Computed values

(100)-oriented PtIrSi2 surface in Pmn21, no. 31, t_film = 5.3 Å by LDA → avg. NN distance rNN 2.345 Å, vertical distance between the film's topmost and bottommost nuclei 3.408 Å, shortest interatomic distance d_min 2.317 Å
(10-10)-oriented NbTa2N3 surface in P-62m, no. 189, t_film = 9.0 Å by PBEsol → avg. NN distance rNN 2.030 Å, vertical distance between the film's topmost and bottommost nuclei 8.075 Å, shortest interatomic distance d_min 1.958 Å
ScIn2Cu3O6 in C2/m, (010) surface, 9.8 Å film by r2SCAN → avg. NN distance rNN 1.891 Å, vertical distance between the film's topmost and bottommost nuclei 8.087 Å, shortest interatomic distance d_min 1.807 Å
ordered PtSe1.5Te0.5 in P3m1, no. 156, 2D form, 2L by PBE+D3(BJ) → avg. NN distance rNN 2.566 Å, thickness between the outermost atoms 17.44 Å, average layer spacing d_avg 9.803 Å
δ′-NbN in P63/mmc, (10-10) surface, 12.8 Å film by r2SCAN → avg. NN distance rNN 2.178 Å, vertical distance between the film's topmost and bottommost nuclei 11.64 Å, shortest interatomic distance d_min 2.137 Å
(0001)-oriented Pt2Si3 surface in P63/mmc, no. 194, t_film = 6.1 Å by PBE → avg. NN distance rNN 2.423 Å, vertical distance between the film's topmost and bottommost nuclei 4.036 Å, shortest interatomic distance d_min 2.364 Å
(110)-oriented cubic AlN surface in F-43m, no. 216, t_film = 10.8 Å by r2SCAN → avg. NN distance rNN 1.849 Å, vertical distance between the film's topmost and bottommost nuclei 9.227 Å, shortest interatomic distance d_min 1.779 Å
CsI in Fm-3m, (001) surface, 11.7 Å film by r2SCAN → avg. NN distance rNN 3.867 Å, vertical distance between the film's topmost and bottommost nuclei 7.757 Å, shortest interatomic distance d_min 3.855 Å